Q: What does r2SCAN+rVV10 give for the etch step (*Si)2SiBr2 + HF(g) → (*Si)SiBr2F + *SiH (HF breaking the Si-Si back bond; once the site has reacted with 1 Br2) on Br/Si(100)-(2×1) with Br-Si-Si-Br dimers (1.18 nm² surface cell) (remark: includes the strain of a crowded layer; one ligand starts as a bridge to another atom)?
A: The equilibrium length of the product's new Si-F bond is 1.62 angstrom and the equilibrium length of the product's new Si-H bond is 1.50 angstrom.

Task: estimate the r2SCAN+rVV10 result for the etch step (*N)2SiF2 + SF4(g) → (*N)SiF3 + *N(SF3) (SF4 breaking the Si-N back bond; once the site has reacted with 1 HF; the site also has a dative bond to *NH2) on β-Si3N4(0001) with 6.0 NH2 and 6.0 NH per nm² (1.50 nm² cell).
Answer: equilibrium length of the product's new Si-F bond 1.67 angstrom and equilibrium length of the product's new N-S bond 1.77 angstrom

Task: estimate the r2SCAN+rVV10 result for the etch step (*O)3Si(NH2) + HF(g) + H2O(g) → (*O)2SiF(NH2) + *OH + H2O(g) (HF breaking the Si-O back bond, with H2O as the proton's relay) on α-cristobalite SiO2(101) with 4.9 NH2 per nm² (1.63 nm² cell) (remark: the surface is metastable, as it has a lower form).
Answer: equilibrium length of the product's new Si-F bond 1.58 angstrom and equilibrium length of the product's new O-H bond 0.97 angstrom